Calculated properties

Formula  Space group  System  measured  Theory  Bulk modulus K [GPa]
PbSiC2  I-42d, no. 122  -  -  PET-MAD-S 1.6 (machine-learned potential)  156
Cu2ScAlO4  P-3m1, no. 164  -  -  SevenNet-l3i5+D3(BJ) (machine-learned potential)  156
InGa2Sb3  P3m1, no. 156  -  -  PET-MAD-S 1.6+D3(BJ) (machine-learned potential)  48
YLuAl2O6  R3, no. 146  -  -  MACE-MPA-0 (machine-learned potential)  143
Mn3Cu3HgAl5  P4mm, no. 99  -  -  MACE-MPA-0 (machine-learned potential)  104
ordered Hf0.25Zr0.25Ti0.5Si  Pm, no. 6  -  -  SevenNet-0 (machine-learned potential)  140
BaInBO3F2  P-62c  -  -  SevenNet-0 (machine-learned potential)  57
GeSi2O6  C2, no. 5  -  -  DFT (PBE)  37
ordered AlSb0.25As0.75  P-43m, no. 215  -  -  TPSS  65
ordered Hf0.2Zr0.8O2  I4/m, no. 87  -  -  DFT (r2SCAN)  260
ordered Cs0.5K0.5Br  P-3m1, no. 164  -  -  PET-OMat-S (machine-learned potential)  12
fcc Ru  -  -  Ru (P63/mmc): bulk modulus 320.8 GPa (300 K)  DFT (PBE)  307
PbTiO3  Pm-3m, no. 221  at the lattice parameters of PbZrO3  unstrained PbTiO3 (tetragonal perovskite, P4mm): bulk modulus 88 GPa (single crystal, Brillouin light scattering)  DFT (PBEsol)  82
Bi3AsO7  P-1, no. 2  -  -  SevenNet-0+D3(BJ) (machine-learned potential)  93
PdP2  C2/c, no. 15  at the lattice parameters of NiP2  -  DFT (PBEsol)  220
ordered MgSn0.5Si0.5N2  I-4, no. 82  -  -  PET-OMat-S+D3(BJ) (machine-learned potential)  149
TaPd5  F-43m, no. 216  -  -  MACE-MPA-0 (machine-learned potential)  193
TaFePtNi  P4mm, no. 99  -  -  PET-OMat-S (machine-learned potential)  193
TiCo3O6  R3, no. 146  -  -  MACE-MPA-0 (machine-learned potential)  148
ordered ZnS0.5Se0.5  P-4m2, no. 115  -  -  Stillinger-Weber (force field)  84
TiIn  P4/mmm, no. 123  -  -  DFT (r2SCAN)  106
TiN  Fm-3m, no. 225  at the lattice parameters of ZrN  unstrained TiN (rock-salt, Fm-3m): bulk modulus 318 GPa  PET-OMAD-S (machine-learned potential)  104
ordered AlAs0.5Sb0.5  P-4m2, no. 115  -  -  DFT (PBE)  57
GaNbS4  R-3m, no. 166  -  -  PET-MAD-S 1.6 (machine-learned potential)  82
InAlO3  R3c, no. 161  -  -  DFT (PBE)  167
TaC  P-6m2, no. 187  at the lattice parameters of TaN  unstrained TaC (Fm-3m): bulk modulus 330 GPa (298 K, isothermal)  DFT (PBEsol)  393
rutile-type ZrO2  -  -  ZrO2 (phase not stated): bulk modulus 212 GPa  rigid-ion Morse (force field)  264
TaW2MoSi8  P2/m, no. 10  -  -  PET-MAD-S 1.6 (machine-learned potential)  182
Na6SbBi  P-6m2, no. 187  -  -  DFT (PBEsol)  19
ordered MgHf0.5Zr0.5O3  P4/mmm, no. 123  -  -  MACE-MPA-0 (machine-learned potential)  178
PbNi3S4  Pmmm, no. 47  -  -  PET-OMat-S (machine-learned potential)  67
BaPbZr2O6  Pmm2, no. 25  -  -  DFT (PBEsol)  145